{"compound": "Sc5Co2Au", "space_group": "No. 69", "system": "Cu replacing Au (CuAu), substituted fraction x = 1/4", "method": "DFT (PBEsol)", "N(E) within ~0.4 eV of E_F [states/eV per atom]": 1.020}
{"compound": "CuInGe2O6", "space_group": "No. 146", "system": "Pb replacing Cu (PbCu), substituted fraction x = 1/4", "method": "v2-sregTM", "N(E) within ~0.4 eV of E_F [states/eV per atom]": 0.095}
{"compound": "ScPd6Sn2", "space_group": "No. 189", "system": "neutral antisite Sc on the Pd sublattice (ScPd) (13-fold site), 27-atom supercell", "method": "HSE06 hybrid DFT", "N(E) within ~0.4 eV of E_F [states/eV per atom]": 0.243}
{"compound": "RuIr3", "space_group": "No. 221", "system": "Fe replacing Ir (FeIr), substituted fraction x = 1/24", "method": "r2SCAN+rVV10", "N(E) within ~0.4 eV of E_F [states/eV per atom]": 0.852, "spin polarization ratio near the Fermi energy [%]": -0.89, "largest local magnetic moment (spin contribution) [μ_B]": 3.157}
{"compound": "Y5ScAl4", "space_group": "No. 123", "method": "DFT (PBEsol)", "N(E) within ~0.4 eV of E_F [states/eV per atom]": 0.731}
{"compound": "Ti4ZnInO2", "space_group": "No. 187", "method": "HSE06 hybrid DFT", "N(E) within ~0.4 eV of E_F [states/eV per atom]": 0.494}
{"compound": "LaAuCu2", "space_group": "No. 63", "method": "AM05", "N(E) within ~0.4 eV of E_F [states/eV per atom]": 0.544}
{"compound": "V3Pd2", "space_group": "No. 139", "method": "r2SCAN+D3(BJ)-ATM", "N(E) within ~0.4 eV of E_F [states/eV per atom]": 0.850}
{"compound": "Nb6WPt", "space_group": "No. 139", "method": "r2SCAN+SOC", "N(E) within ~0.4 eV of E_F [states/eV per atom]": 0.749}
{"compound": "Sr2Ni4AlGe3", "space_group": "No. 115", "system": "neutral antisite Al on the Ni sublattice (AlNi) (site 2 of 3), 30-atom supercell", "method": "r2SCAN meta-GGA", "N(E) within ~0.4 eV of E_F [states/eV per atom]": 0.608}
{"compound": "Sr2CoAuN", "space_group": "No. 123", "system": "neutral antisite Au on the Sr sublattice (AuSr), 30-atom supercell", "method": "DFT (PBEsol)", "N(E) within ~0.4 eV of E_F [states/eV per atom]": 0.444}
{"compound": "Co2GaGe", "space_group": "No. 225", "system": "neutral antisite Ge on the Co sublattice (GeCo), 32-atom supercell", "method": "DFT-LDA", "N(E) within ~0.4 eV of E_F [states/eV per atom]": 0.660, "spin polarization ratio near the Fermi energy [%]": -7.93, "total magnetization of the cell [μ_B]": 6.492, "largest local magnetic moment (spin contribution) [μ_B]": 0.512}
{"compound": "Ru3Pt2", "space_group": "No. 139", "system": "Ga replacing Pt (GaPt), substituted fraction x = 1/10", "method": "DFT-LDA", "N(E) within ~0.4 eV of E_F [states/eV per atom]": 1.067}
{"compound": "SrPd3Au2", "space_group": "P6/mmm", "system": "Ba substituting for Sr, 1 in 6", "method": "TM", "N(E) within ~0.4 eV of E_F [states/eV per atom]": 0.596}
{"compound": "La3RhIn3Si2", "space_group": "No. 157", "system": "Al replacing In (AlIn), substituted fraction x = 1/9", "method": "r2SCAN meta-GGA", "N(E) within ~0.4 eV of E_F [states/eV per atom]": 0.399}
{"compound": "W2TiMoSi4", "space_group": "No. 25", "system": "Nb replacing W (NbW) (site 3 of 4), substituted fraction x = 1/8", "method": "DFT (PBEsol)", "N(E) within ~0.4 eV of E_F [states/eV per atom]": 0.518}
{"compound": "Sc2NbSi2", "space_group": "No. 127", "system": "Hf replacing Sc (HfSc), substituted fraction x = 1/12", "method": "HSE06 hybrid DFT", "N(E) within ~0.4 eV of E_F [states/eV per atom]": 0.536}
{"compound": "Y4Ru3In", "space_group": "No. 123", "method": "DFT (PBEsol)", "N(E) within ~0.4 eV of E_F [states/eV per atom]": 0.561}
{"compound": "PdNi3B2", "space_group": "Fmm2", "method": "TPSS", "N(E) within ~0.4 eV of E_F [states/eV per atom]": 0.595}
{"compound": "Sc2ZnAl", "space_group": "No. 123", "system": "Y replacing Sc (YSc), 6.25% Y doping", "method": "DFT (PBEsol)", "N(E) within ~0.4 eV of E_F [states/eV per atom]": 0.633}
{"compound": "Ag5Cd", "space_group": "No. 12", "method": "WC", "N(E) within ~0.4 eV of E_F [states/eV per atom]": 0.276}
{"compound": "Sr6LiMgPd6", "space_group": "No. 12", "method": "DFT (PBEsol)", "N(E) within ~0.4 eV of E_F [states/eV per atom]": 0.427, "Hill shear modulus [GPa]": 21.28, "E_VRH [GPa]": 55.45, "frequency of the highest optical mode at Γ in the computed cell [1/cm]": 364.5, "ΔH_mix relative to Sr3MgPd3 (Cmcm) and Sr3LiPd3 (Cmcm) [meV atom⁻¹]": -0.819, "VRH Poisson's ratio": 0.303}
{"compound": "Pt2In3", "space_group": "No. 164", "system": "Au replacing Pt (AuPt), substituted fraction x = 1/18", "method": "vdW-DF3-opt1", "N(E) within ~0.4 eV of E_F [states/eV per atom]": 0.251}
{"compound": "Ga2NAs", "space_group": "R3m", "system": "C substituting for N, 1 in 7", "method": "r2SCAN meta-GGA", "remark": "doubtful", "N(E) within ~0.4 eV of E_F [states/eV per atom]": 0.119}
{"compound": "Zr3Rh2PdAl3", "space_group": "No. 157", "method": "HSE12", "N(E) within ~0.4 eV of E_F [states/eV per atom]": 0.330}
{"compound": "SrMo15", "space_group": "No. 166", "system": "near configuration", "method": "r2SCAN meta-GGA", "N(E) within ~0.4 eV of E_F [states/eV per atom]": 0.599}
{"compound": "NbAu2", "space_group": "P6/mmm", "method": "rVV10", "N(E) within ~0.4 eV of E_F [states/eV per atom]": 0.419}
{"compound": "ZrRu17", "space_group": "C2/m", "system": "middle pair", "method": "r2SCAN meta-GGA", "N(E) within ~0.4 eV of E_F [states/eV per atom]": 0.849}
{"compound": "SrPd4Si", "space_group": "Pmma", "system": "neutral Sr interstitial, 24-atom cell", "method": "GAM", "N(E) within ~0.4 eV of E_F [states/eV per atom]": 0.419}
{"compound": "Hf3S4Te2", "space_group": "No. 164", "system": "neutral Te vacancy (VTe), 36-atom supercell", "method": "r2SCAN+D3(BJ)", "N(E) within ~0.4 eV of E_F [states/eV per atom]": 0.257}
{"compound": "HfTaSnS6", "space_group": "No. 156", "method": "HSE06+D3(BJ)", "N(E) within ~0.4 eV of E_F [states/eV per atom]": 0.183}
{"compound": "Hf2VSnS8", "space_group": "No. 10", "system": "neutral Hf vacancy (Vac(Hf)), 36-atom supercell", "method": "rVV10", "remark": "doubtful: the moment doesn't fit the electron count, so bands are partly filled on this k-mesh", "N(E) within ~0.4 eV of E_F [states/eV per atom]": 0.326, "spin polarization ratio near the Fermi energy [%]": -9.79, "total magnetization of the cell [μ_B]": 0.839, "largest local magnetic moment (spin contribution) [μ_B]": 0.173}